Q: What does r2SCAN+rVV10//rev-vdW-DF2 give for the reaction SiH3N(CH3)2* → SiH2N(CH3)2* + H* on Si-terminated tetragonal WSi2(112) precovered with 8.0 Cl per nm² (1.24 nm² cell) (remark: the same calculation in rev-vdW-DF2 missed its lab check on clean surfaces' barriers; the layer has a lower arrangement that the search missed; the surface itself rearranges; may include a further rebuilding of the surface)?
A: The ETS relative to the gas-phase reactant is 1.16 eV.

Task: estimate the r2SCAN molecular dynamics result for one impact of a neutral 25 eV O atom on β-Si3N4(0001) (clean, reconstructed surface) (incident along the normal, on a line that passes 1.78 Å from N 0.8 Å below the top and 0.46 Å from Si 1.9 Å below the top, slab at 0 K, at the moment of the greatest force on the projectile) (remark: one trajectory, not a mean).
Answer: force on the incident particle 86.4 eV/Å, projectile–nearest Si distance 1.11 Å, projectile depth d below the host's uppermost atom (d < 0 above it) 0.91 Å and kinetic energy (KE) of the impinging particle 4.09 eV

Task: estimate the rev-vdW-DF2 result for atomic N on the Al-terminated Al3Ti(110) surface (1.4 N atoms/nm², most stable site).
Answer: wavenumber ν̃ of the lowest of three localised nitrogen vibrations in a static lattice 440 cm⁻¹, second lowest of the three N normal-mode frequencies in a rigid host 534 cm⁻¹ and ν_max(N) (highest of 3 modes, fixed host) 589 cm⁻¹

Task: estimate the r2SCAN-D4/SMD//B3LYP-D4 result for the hydrolysis of the Si–Br bond in Si(SiH3)3–Br (a cluster model of halogen-etched silicon) in aqueous solution (2 further explicit waters, in pure water, associative path) (remark: this method missed its lab check).
Answer: Gibbs free energy of association of the separated reactants into the reactant complex at 25 °C 22.8 kJ/mol, free energy of the adduct intermediate relative to the isolated reactants at 25 °C 12.9 kJ/mol, Gibbs free energy ΔG at 25 °C of the second transition state, in which the Si–Br bond breaks and H is transferred, referenced to infinitely separated reactants 15.6 kJ/mol and relative free energy of the product complex (PC) at 25 °C, with the sum of the isolated reactants set to zero 1.6 kJ/mol

Q: What does HSE06 (partly with r2SCAN force constants) + T-matrix and Boltzmann transport give for nitrogen at an interstitial site (N_i) in wurtzite ZnO (charge +1, 2 unpaired electrons, no free-carrier scattering, 1e20 defects/cm³, 300 K, relaxation-time approximation) (remark: the same calculation in r2SCAN missed its lab check on dopants that give free carriers; the defect's scattering is probably a little low; leaves out scattering by the defect's spin or reorientation; from a small supercell, whose images affect the defect strongly)?
A: The frequency at which the cumulative κL reaches 50% of its total is 1.8 THz and the mean free path below which phonons carry 50% of the heat is 200 nm.

Q: What does PBEsol on r2SCAN geometries give for vacancy-mediated migration of silver in orthorhombic RhSi (Pnma, #62) (on Rh's site, paired with a vacancy of Rh, axes b < a < c, rich limits set by the pure elements or spontaneous vacancies, ignoring other compounds) (remark: the same calculation in r2SCAN missed its lab check; an upper bound; diffusion in real samples may be far faster)?
A: The Q with thermal equilibrium vacancies (Rh-rich limit) is 5.62 eV and the Q with thermal equilibrium vacancies (Si-rich limit) is 3.85 eV.

Task: estimate the rev-vdW-DF2 result for the band of the antisymmetric W-O stretch of O bonded to Si and three W (the higher in wavenumber of 2 such; one mode per cell) at the reacting site after the step SiMe3(NMe2) → SiMe3* + NMe2* on W(110), with half a layer of O in threefold hollows (2×1) (1.1 nm² cell) (remark: not checked against measurements; the product may have lower forms).
Answer: surface-normal component of the infrared intensity per cell 0.4 km/mol

Task: estimate the r2SCAN+rVV10 result for anatase TiO2 with 4 Ti replaced by V and 1 Ti vacancy per 12 f.u. (lowest arrangement found, stress-free, space group P1) (remark: not checked against measurements).
Answer: mean distance between titanium and its coordinating neighbours 1.941 Å, minimum bond length around Ti 1.859 Å, effective CN of Ti atoms 5.9, maximum displacement of titanium atoms from their ideal sites 0.11 Å, mean distance between vanadium and its coordinating neighbours 1.762 Å and minimum bond length around V 1.622 Å

Task: estimate the r2SCAN-D4//ωB97X-D3(BJ) result for gaseous Mo(N(CH3)2)3(NH2NH).
Answer: triplet energy relative to the singlet state 18.6 kJ/mol

Q: What does PBEsol on r2SCAN+rVV10 geometries give for an isolated slab with 6 metal-atom layers built from bulk P21/c Hf0.5Zr0.5O2 in the (-111) orientation (Hf and Zr in alternate planes, 2×1 cell, bare, doped with 1 Si for Hf per 88 Å² cell, dopants in the outermost cation layer) (remark: the same calculation in r2SCAN+rVV10 missed its lab check)?
A: The seg. energy vs. mid-slab position (negative = favourable) is -1.232 eV per Si.

Task: estimate the r2SCAN + T-matrix and Boltzmann transport result for lanthanum substituting for tin (La_Sn) in cassiterite (SnO2) (charge -1, no free-carrier scattering, 1e20 defects/cm³, averaged over directions) (remark: this method missed its lab check on dopants that give free carriers; the defect's scattering is probably a little low).
Answer: phonon thermal conductivity kph at 300 K for a Casimir length of 20 nm 9.58 W m-1 K-1, phonon thermal conductivity kph at 300 K for a Casimir length of 100 nm 16.3 W m-1 K-1 and phonon thermal conductivity kph at 300 K for a Casimir length of 1000 nm 23.9 W m-1 K-1

Task: estimate the r²SCAN result for an O atom (bonded to 3 In; to 4 In without the defect; 3.11 Å from the defect) at an O vacancy (charge 0; the missing O was bonded to 3 In and 1 Ga; nearest metals Ga at 1.7 Å, In at 1.9 Å, In at 2.4 Å, In at 2.9 Å and In at 3.5 Å) in amorphous indium gallium zinc oxide with an atomic ratio of In:Ga:Zn = 10:1:1 (remark: not checked against measurements; a learned potential made the glass; with the core hole its sign may differ).
Answer: initial-state chemical shift of the O 1s binding energy from its mean in the defect-free film 0.07 eV and O 1s binding energy shift in the initial-state approximation, relative to the same atom without the defect 0.00 eV

Q: What does r2SCAN molecular dynamics give for one impact of a neutral 25 eV Kr atom on H-passivated 2×1 Si(100) surface with each dimer atom capped by a single H (incident along the normal, aimed at a point 0.1 Å from the highest Si atom, on a line that passes 0.58 Å from H 1.4 Å above the top and 0.10 Å from Si at the top, slab at 0 K, at the moment of the greatest force on the projectile) (remark: one trajectory, not a mean)?
A: The force on the incident particle is 17.9 eV/Å, the projectile–nearest Si distance is 1.83 Å, the projectile depth d below the host's uppermost atom (d < 0 above it) is -1.27 Å and the kinetic energy (KE) of the impinging particle is 11.03 eV.

Task: estimate the HSE06+D3(BJ) result for the hydrogen interstitial (H_i) in the vicinity of the monolayer WSe2/a-Al2O3 interface (0.4 Å into the monolayer WSe2 from interface 2, bonded to 1 O at charge +1, bonded to 2 Al at charge -1) (remark: one site in one model; one charge is only metastable; its depth differs with its charge; this method missed its lab check; includes rebonding).
Answer: vertical charge transition level (0 → +1, at the charge-0 geometry) above the valence band edge of monolayer WSe2 0.19 eV, E_rel (q: 0 → +1, after the vertical transition) 2.35 eV and mass-weighted structural difference between the equilibrium geometries in charge states +1 and 0 6.4 amu^½ Å

Task: estimate the r2SCAN+rVV10//rev-vdW-DF2 result for the reaction Ni(dmap)2* → Ni(CH3N(CH3)CH2C(CH3)O)(dmap)* + H* on Ni/Si-terminated NiSi(111) precovered with 3.9 CH3 per nm² (1.54 nm² cell, dmap: 1-dimethylamino-2-propoxide) (remark: the same calculation in rev-vdW-DF2 missed its lab check on clean surfaces' barriers; a bond is so stretched that an adsorbate may be little more than its pieces; the barrier may be far too high, as the path may not begin at the reactant's lowest pose; the layer rearranges into a higher form than its reference, and a lower one may exist).
Answer: forward barrier Ea,fwd, referenced to the adsorbed reactant 3.45 eV

Task: estimate the LAK on r2SCAN geometries result for a Ga atom (bonded to 4 O; 3.30 Å from the defect) at an O vacancy (charge +2; the missing O was bonded to 2 Ga and 1 Zn; nearest metals Zn at 1.7 Å, Ga at 2.2 Å, Ga at 2.6 Å, Ga at 3.1 Å and Zn at 3.1 Å) in amorphous Ga-Zn-O with Ga:Zn = 2:1 (remark: such values missed their lab check; a learned potential made the glass; includes a lasting rearrangement of the glass).
Answer: C_Q(⁷¹Ga) 19.1 MHz

Q: What does r2SCAN+rVV10 give for the band of the antisymmetric deformation of CH3 bonded to N (12 modes per cell) at the reacting site after the step Zr-O-H* + Hf(NMe2)4 → Zr-O-Hf(NMe2)3* + HNMe2 (earlier: ZrCl4 binds at O-H and loses Cl as HCl, then H2O replaces the grafted group's Cl with OH, releasing HCl (three times)) on Q³ α-cristobalite SiO2(101) surface (4.9 SiOH nm⁻²) (1.6 nm² cell) (remark: such values missed their lab check in r2SCAN+rVV10; the product may have lower forms)?
A: The lowest harmonic frequency in the band is 1442 cm⁻¹ and the harmonic wavenumber of the highest mode in the band is 1512 cm⁻¹.

Task: estimate the G0W0@r2SCAN + r2SCAN relaxation energies result for oxygen substituting for arsenic (O_As) in cubic Al8SbAs7 (F-43m, #216) (an ordered alloy, on the 24g site with 4 Al neighbours at a mean 2.47 Å) (remark: not converged with the cell's size; not checked against measurements).
Answer: (+/-) level relative to the valence band maximum 1.13 eV

Q: What does r2SCAN+rVV10 on rescaled rev-vdW-DF2 geometries give for atomic P on the ferromagnetic Ni(100) surface (1.8 P atoms/nm², most stable site) (remark: the same calculation in rev-vdW-DF2 missed its lab check on pure metals)?
A: The reaction energy ΔE of PH3(g) → P(ads) + 3/2 H2(g) (ΔE < 0 exothermic) is -2.48 eV.

Task: estimate the PBEsol ΔSCF on HSE06 geometries result for an O atom (bonded to 3 Al at 1.79 to 1.84 Å; 5.2 Å from the defect's centre; 3.1 Å into the amorphous Al2O3 from the interface at the Ga face (0001) of GaN) at an O vacancy (charge +2; 1.1 Å into the amorphous Al2O3 from the interface at the Ga face (0001) of GaN) in a stack of Al2O3 layer on the (0001) surface of GaN (remark: atoms' shifts narrowly missed their lab check; one small model of the interface; the glass has partly ordered; includes a wider rearrangement of the stack).
Answer: change in the same atom's O 1s binding energy on introducing the defect 0.87 eV, initial-state contribution to the O 1s core-level shift relative to the same atom without the defect 0.79 eV and final-state contribution to the O 1s core-level shift relative to the same atom without the defect 0.08 eV

Task: estimate the r2SCAN with HSE06 band edges result for palladium substituting for zinc (Pd_Zn) in cubic MgZn3Se4 (P-43m, #215) (an ordered alloy).
Answer: no-phonon line energy for hole trapping by the defect in charge state -1 1.53 eV, Franck–Condon relaxation energy on hole trapping by the -1 charge state 0.23 eV, mean phonon energy ħω for hole capture at q = -1 26 meV, Huang–Rhys factor (lower bound) for hole capture in the -1 charge state 8.9, classical barrier height Eb for nonradiative h⁺ capture at q = -1 1.87 eV and photoluminescence linewidth at 300 K for recombination of a valence-band hole with the defect in charge state -1 0.27 eV

Q: What does harmonic transition-state theory on optB88-vdW//rev-vdW-DF2 give for HCHO* → HCO* + H* on Mo(110) precovered with 6.2 I/nm² (1.12 nm² cell) (remark: the same calculation in rev-vdW-DF2 missed its lab check on clean surfaces' barriers)?
A: The log10 of the forward rate coefficient in s⁻¹ at 200 °C is 9.5, the log10 of the forward rate coefficient in s⁻¹ at 300 °C is 10.1, the log10 of the forward rate coefficient in s⁻¹ at 400 °C is 10.6 and the lg(k_rev/s⁻¹) at 300 °C, site-normalised, unit coverages is 4.6.

Task: estimate the transition-state theory with Eckart tunneling on ωB97M-V//ωB97X-D3(BJ) result for the ligand-exchange pathway from Co(CH2CHCH2)(CO)3 + SiCl4 to CoCl(CO)3 + SiCl3CH2CHCH2 in the gas phase (remark: not checked against measurements; needs a change of spin, so may be far slower; another path, which needs no crossing of spins, may set the rate).
Answer: log_10(reactive collisions/total collisions) at 100 °C for the triplet path in the high-P limit -22.1, log_10(reactive collisions/total collisions) at 200 °C for the triplet path in the high-P limit -18.3, log_10(reactive collisions/total collisions) at 300 °C for the triplet path in the high-P limit -15.7 and log_10(reactive collisions/total collisions) at 400 °C for the triplet path in the high-P limit -14.0

Task: estimate the LDA result for the polar Pca2₁ phase of HfO2 with 6.25 cat.% Sr and 6.25 cat.% Mo (stress-free, one quasi-random Hf28Sr2Mo2O64 cell, uniform polarization reversal with oxygen crossing the cation planes, through Pbcm) (remark: not checked against measurements).
Answer: transition-state energy for polarization switching, relative to the initial polar state 135.5 meV per formula unit, energy difference between the reversed and initial states at fixed dopant positions 2.7 meV per formula unit and Ps = ΔP/2 along the c axis 67.7 μC/cm2